DFT results

trigonal In3TeIS (P3m1) by PBEsol -> second-order elastic constant C33 40.00 GPa, second-order elastic constant C44 12.52 GPa, Drude ħω_p (rms average over x, y and z) 2.341 eV, in-plane Drude plasma frequency 2.369 eV, unscreened plasma frequency along c 2.282 eV, bulk resistivity × MFP, directional mean 45.15 10⁻¹⁶ Ω m²
tetragonal TaNi2Si2 (I4/mmm) by PBEsol -> second-order elastic constant C33 336.1 GPa, second-order elastic constant C44 90.55 GPa, Drude ħω_p (rms average over x, y and z) 4.014 eV, in-plane Drude plasma frequency 3.681 eV, unscreened plasma frequency along c 4.607 eV, bulk resistivity × MFP, directional mean 13.21 10⁻¹⁶ Ω m²